First-principles data

Compound  Case  Method  Remark  Result
vacuum-separated ZrO2 (100) slab containing 4 cation planes and constructed from the non-centrosymmetric orthorhombic structure (space group Pca2_1)  polar axis along c, 2 H2O adsorbed on each surface per 26 Å² cell  LDA on r2SCAN+rVV10 geometries  the same calculation in r2SCAN+rVV10 missed its lab check; the bare film is only metastable  adsorption energy per H2O relative to the bare film (negative if favorable) -2.015 eV
vacuum-separated HfO2 (101) slab containing 8 cation planes and constructed from the non-centrosymmetric orthorhombic structure (space group Pca2_1)  polar direction c, 36 Å² surface cell with 1 H⁺ attached to the negative face and 1 OH⁻ to the positive face  r2SCAN on r2SCAN+rVV10 geometries  not checked against measurements; the bare film is only metastable  H2O adsorption energy per pair of charges placed on the faces, relative to the clean slab (negative if exothermic) -3.466 eV